crystal	space group	case	theory	remark	formation energy with the Fermi level at midgap [eV]
BaLa2ZnO5	I4/mcm	La on Ba's site, in the growth that favours it most	r2SCAN with HSE06 band edges	further charges may be stable	0.44
α-KHF2	I4/mcm	Ba on K's site, in the growth that favours it most	r2SCAN with HSE06 band edges	further charges may be stable	0.41